Simulation summary

[r2SCAN meta-GGA] Sn2Mn2Ba in #139: shear modulus = 31 GPa, Young's modulus = 76 GPa
[r2SCAN+rVV10] SrTlCl3 in #63: shear modulus = 9 GPa, Young's modulus = 24 GPa
[r2SCAN meta-GGA] RuCd16Si15N32 in #1: shear modulus = 89 GPa, Young's modulus = 231 GPa
[r2SCAN meta-GGA] Ga3MgSr2 in #8: shear modulus = 28 GPa, Young's modulus = 69 GPa
[r2SCAN meta-GGA] BeRu3V2 in #123: shear modulus = 120 GPa, Young's modulus = 311 GPa
[r2SCAN+rVV10] BiIn2 in #194: shear modulus = 11 GPa, Young's modulus = 30 GPa
[r2SCAN meta-GGA] Ti10Si3As3 in #189: shear modulus = 74 GPa, Young's modulus = 188 GPa
[r2SCAN meta-GGA] Hf5C4N in #71: shear modulus = 205 GPa, Young's modulus = 484 GPa